Calculated properties

## dissociation of adsorbed O$_2$ into 2 O adatoms on Rh(111) with CH$_2$CHCH$_2$ preadsorbed at 3.0 nm⁻², 1.01 nm² cell
optB88-vdW//rev-vdW-DF2 results
remark: the same calculation in rev-vdW-DF2 missed its lab check on clean surfaces' barriers
activation barrier from the adsorbed reactant: 0.04 eV
reverse activation barrier from the separately adsorbed products: 2.57 eV

## gas-phase dissociation CoCp2 → CoCp + Cp
PBE0-D3(BJ)//ωB97X-D3(BJ) results
remark: not checked against measurements; a ground state's spin is unsure
bond dissociation energy at 0 K: 3.52 eV

## hydroxylated monoclinic HfO2(-111), with 2.3 terminal OH and 2.3 bridging OH per nm², Hf atom (in C6H18HfN3; bonded to 3 N, and to 2 O of the surface) of reacted Hf(NMe2)4 (split into C6H18HfN3 (on Hf and O) and C2H7N (with H from the slab, with no bond to the surface)), coverage 0.76 per nm²
HSE06 ΔSCF on r2SCAN+rVV10 geometries results
remark: not checked against measurements; other products may be lower; less sure for a transition metal in a compound
core-level Hf 4f7/2 binding-energy shift (relative to Hf bonded to 4 N in gaseous Hf(NMe2)4): 0.38 eV

## the gas-phase dissociative ionization e⁻ + CoCl(NH2) → CoCl⁺ + NH2 + 2 e⁻
ωB97M-V//ωB97X-D3(BJ) results
remark: not checked against measurements
thermochemical threshold energy at 0 K: 12.02 eV

## amorphous oxide with a metal composition of In:Ga:Zn = 2:2:1, O atom (of a hydroxyl; neighbours Zn at 1.99 Å (which has 4 O), In at 2.16 Å (6 O), In at 2.51 Å (6 O); H at 0.971 Å; 0.97 Å from the defect) at interstitial H (charge +1; as a hydroxyl; nearest metals Zn at 2.3 Å, In at 2.5 Å, Zn at 2.6 Å, In at 2.6 Å and In at 2.8 Å), 1 eV broadening, energy scale calibrated to ZnO's measured peak
r2SCAN with half a core hole results
remark: such values missed their lab check; a learned potential made the glass
onset of the O K-edge absorption (where the cross-section reaches 0.25 Mb): 533.88 eV
centroid of the O K-edge absorption (over 528 to 548 eV): 539.84 eV
peak energy of the O K-edge absorption (1st of 2 peaks): 536.9 eV
peak energy of the O K-edge absorption (2nd of 2 peaks): 540.4 eV

## gas-phase dissociation NiPr⁺ (rearranged) → (CH3)2CN⁺ (rearranged) + H, parent molecule: isopropylnitrene
ωB97M-V//ωB97X-D3(BJ) results
remark: not checked against measurements
dissociation energy at 0 K: 0.97 eV

## HNMe2 adsorbed on α-cristobalite SiO2(101) with 4.9 Si-CH3 per nm², coverage 0.61 per nm², intact
ωB97M-V//r2SCAN+rVV10 results
remark: not checked against measurements
adsorption energy (negative if bound): -0.42 eV

## O-precovered W(110) (θ = 0.5 ML, threefold hollows, 2×1 structure), reaction SiMe3(NMe2) → SiMe3* + NMe2* (SiMe3(NMe2) = (dimethylamino)trimethylsilane), 1.13 nm² cell, gas at 10 Pa
transition-state theory on optB88-vdW//r2SCAN+rVV10 results
remark: r2SCAN+rVV10 missed its lab check on sticking probabilities; with estimated vibrations
log10 of the rate constant of the reaction from the adsorbed state in s⁻¹ (250 °C): 3.3

## Ru(0001) with one hcp-bound O atom per four top-layer Ru atoms (2×2 periodicity), C atom (in CO; bonded to O, and to Ru of the surface) of reacted W(CO)6 (split into C5O5W (on Ru) and CO (on Ru)), coverage 0.99 per nm²
PBEsol ΔSCF on r2SCAN+rVV10 geometries results
remark: its lab check passed, but had no case like this; other products may be lower
core-level C 1s binding energy (from the Fermi level, calibrated to one measured line): 285.69 eV

## amorphous Si3N4 with 4.3 NH2 and 4.3 NH per nm², Ru atom (in C9H10O2Ru; bonded to 8 C) of reacted RuCpEt(CO)2 (inserted into a surface Si-N bond), coverage 0.86 per nm²
HSE06 ΔSCF on r2SCAN+rVV10 geometries results
remark: not checked against measurements; one small patch, and a learned potential made the glass; the surface is metastable, as it has a lower form; other products may be lower; less sure for a transition metal in a compound
core-level Ru 3d5/2 binding-energy shift (relative to Ru bonded to 8 C in gaseous RuCpEt(CO)2): -2.73 eV

## clean NiSi(010) surface (indexed in Pnma with b as the shortest axis), surface Si atom (bonded to 4 Ni and Si, and to O of the adsorbate; 0.1 Å above the adsorbate-free surface's top heavy atom) beside intact adsorbed SOCl2, coverage 0.89 per nm²
r2SCAN ΔSCF on r2SCAN+rVV10 geometries results
remark: its lab check passed, but had no case like this; the thin slab distorts; the surface is metastable, as it has a lower form; at best metastable, as a reacted form is lower
core-level Si 2p3/2 binding energy (from the Fermi level, calibrated to one measured line): 100.02 eV
core-level Si 2p3/2 binding-energy shift (relative to the substrate's own line): 0.46 eV
initial-state part of the Si 2p3/2 shift (relative to the substrate's own line): 0.27 eV
final-state (screening) part of the Si 2p3/2 shift (relative to the substrate's own line): 0.19 eV

## Y-doped wurtzite Al$_{0.67}$Sc$_{0.33}$N with Y on 2.08% of cation sites, stress-free, one quasi-random Al31Sc16YN48 cell, single domain
DFT (LDA) results
remark: not checked against measurements
elastic constant C11: 303 GPa
elastic constant C12: 158 GPa
elastic constant C13: 142 GPa
elastic constant C33: 183 GPa
elastic constant C44: 101 GPa

## an adlayer of Cp on Co(0001), 0.85 nm² cell
rev-vdW-DF2 results
remark: not checked against measurements
mean formation energy per adsorbate (1.2 per nm², against CH4(g) and H2(g)): 4.25 eV
mean formation energy per adsorbate (2.4 per nm², against CH4(g) and H2(g)): 4.44 eV
mean formation energy per adsorbate (3.5 per nm², against CH4(g) and H2(g)): 4.70 eV

## formation of MoNCl2* and HCl* from Mo(HCl)NCl2* on the Mo/N-terminated (001) facet of β-phase Mo2N
harmonic transition-state theory on rev-vdW-DF2 results
remark: this method missed its lab check on barriers
log10 of the backward rate constant in s⁻¹ (300 °C, per site at unit coverages): 10.7

## cubic copper (Cu) (space group No. 225), substitutional Ni dopant
RPBE results
remark: the same calculation in PBEsol missed its lab check
isotropic principal value of the elastic dipole (positive if it expands the crystal): -1.2 eV

## clean Mo(110), MoCl5 adsorbed on a full inhibitor layer of p-toluidine (bound by toluidine → C7H8N* + ½ H2; 2.0 per nm²), less one molecule per cell,, 1.54 nm² cell
optB88-vdW//r2SCAN+rVV10 results
remark: not checked against measurements
molecular adsorption energy (negative if bound): -5.16 eV